{"compound": "SnSSe", "space_group": "I212121", "method": "GGA-PBE", "remark": "doubtful", "harmonic average of the effective mass of holes over crystal directions [m₀]": 0.640}
{"compound": "BaSrZrSnO6", "space_group": "Pmm2", "system": "2/2 superlattice", "method": "GGA-PBE", "harmonic average of the effective mass of holes over crystal directions [m₀]": 1.168}
{"compound": "ordered Al0.5Ga0.5P", "space_group": "P-4m2", "system": "3/3 superlattice", "method": "revPBE", "harmonic average of the effective mass of holes over crystal directions [m₀]": 0.291}
{"compound": "Cd3ZnS2TeSe", "space_group": "Pm", "system": "2 + 2 superlattice", "method": "GGA-PBE", "remark": "doubtful: the gap is so narrow that the bands may be inverted", "harmonic average of the effective mass of holes over crystal directions [m₀]": 0.191}